Computed values

[PBEsol] tetragonal Fe6Co (I4/mmm, no. 139) (remark: without LO-TO splitting): highest Γ-point phonon frequency = 313 cm-1